Simulation summary

orthorhombic AlInSr₃Si₂ (Imm2) by DFT-r2SCAN -> number of electrons in occupied 5s states per In atom 1.2, centroid of the occupied In 5s PDOS (E_F = 0) -6.17 eV, number of electrons in occupied 5p states per In atom 2.6, centroid of the occupied In 5p PDOS (E_F = 0) -2.51 eV, number of electrons in occupied 3p states per Al atom 2.6, centroid of the occupied Al 3p PDOS (E_F = 0) -2.73 eV
Ba2Fe2OSe2F2 (I4/mmm) by DFT-r2SCAN -> average iron spin moment with its induced spin polarisation included 4 Bohr magnetons
Cs2TlAg2Br7 (I4/mmm) by r2SCAN+rVV10 -> D(E_F) with spin-orbit interaction 0.18 per eV per atom
orthorhombic SnCa₃Se₄ (Cmmm) by r2SCAN+rVV10 -> E(VB) − E(VB−1) 1.13 eV
monoclinic CoPaLi₂H₈ (P2/m) by DFT-r2SCAN -> calculated band-gap energy (incl. SOC) 0.00 eV
orthorhombic Sr₃GeSe₄ (Pmm2) by r2SCAN+rVV10 -> number of electrons in occupied 4s states per Ge atom 1.9, band center ε_4s − E_VBM of occupied Ge states -6.46 eV, number of electrons in occupied 4p states per Ge atom 1.9, number of electrons in occupied 4p states per Se atom 5.2, band center ε_4p − E_VBM of occupied Se states -1.64 eV
Y12Ni5Ga (Immm) by DFT-r2SCAN -> width of the photon-energy range with hyperbolic dispersion 0.00 eV, mean interband ε″ (800–2500 nm) 38
tetragonal Zn₈Pt₄Sr (I4/mmm) by DFT-r2SCAN -> CIE L* 84, a* coordinate in CIELAB color space 1, CIELAB b* 13, C* value in CIELAB color space 13
Sr2Pt2GaAl (Ibam) by DFT-r2SCAN -> N_4d(E_F) of Sr in states/(eV·Sr atom) 0.57, N_5d(E_F) of Pt in states/(eV·Pt atom) 0.27, N_4s(E_F) of Ga in states/(eV·Ga atom) 0.048, N_4p(E_F) of Ga in states/(eV·Ga atom) 0.69, N_3p(E_F) of Al in states/(eV·Al atom) 0.59
orthorhombic Zn₄Ag (Immm) by DFT-r2SCAN -> CIE L* 93, a* coordinate in CIELAB color space 0.00, CIELAB b* 2, C* value in CIELAB color space 2
Ba4Sr3Ca2 (C2/m) by DFT-r2SCAN -> site-resolved magnetic moment (Ca) 0.03 Bohr magnetons
tetragonal AlPd₂Y₅ (I4/mcm) by DFT-r2SCAN -> magnetisation μ_0M 0.041 T, electron spin polarisation at ε_F 2 %